First-principles data

With r2SCAN with HSE06 band edges, we obtain for an Y dopant on a Ca site (YCa) in orthorhombic Ca2Ge (growth environment most conducive to this defect, lattice site 4c (0.15, 0.25, 0.58)) an E_form (EF at midgap) of 0.02 eV.
Calculations on a Cl dopant on an O site (ClO) in C9H5CrNO4 (P21/c, monoclinic) (at (0.45, 0.62, 0.05) on a 4e lattice site) with r2SCAN+rVV10 with HSE06 band edges yield a trap level Et − Ev (+1/0) of 0.77 eV, a trap depth Ec − Et (+1/0) of 1.93 eV, a trap level Et − Ev (0/-1) of 2.15 eV and a trap depth Ec − Et (0/-1) of 0.54 eV.